Calculated properties

When a nanosheet of WZrS3Se is calculated with PBE, the formation energy is -0.98 eV per atom. We ran PBEsol on Al3AsP2 (P3m1, no. 156) and found that its formation energy is -0.52 eV per atom. When Pb4SSeTe2 (P3m1, no. 156) is calculated with MACE-MPA-0 (machine-learned potential), the formation energy is -0.37 eV per atom. When Pd3NiTe4 (R3m) is calculated with LDA, the formation energy is -0.18 eV per atom. We ran AM05 on W2ReO9 (Cmmm, no. 65) (remark: doubtful: it includes the strain energy of another functional's geometry) and found that its formation energy is -1.93 eV per atom. We ran WC on AuCuIn4 (I422, no. 97) and found that its formation energy is -0.08 eV per atom. We ran PET-OMAD-S (machine-learned potential) on In4NPAs2 (Cm) and found that its formation energy is -0.03 eV per atom. We ran PBE+rVV10L on ordered InP0.5As0.5 (F-43m, no. 216) (remark: doubtful: it includes the strain energy of another functional's geometry) and found that its formation energy is -0.19 eV per atom. Experimentally, SiC (P63mc) has a formation enthalpy of -66.6 kJ/mol, or -0.345 eV/atom (4H). We ran PBE on 4H-SiC (P63mc) (started as P63mc (form 1)) and found that its formation energy is -0.27 eV per atom. When TiTaMo4 (Amm2) is calculated with rVV10 (remark: doubtful: it includes the strain energy of another functional's geometry), the formation energy is -0.10 eV per atom. When SrFe2OS2 (Pmmn, no. 59) is calculated with LDA (remark: doubtful: it includes the strain energy of another functional's geometry), the formation energy is -1.27 eV per atom. When PbSn4Se5 (I4/mmm) is calculated with PET-MAD-S 1.6 (machine-learned potential), the formation energy is -0.47 eV per atom.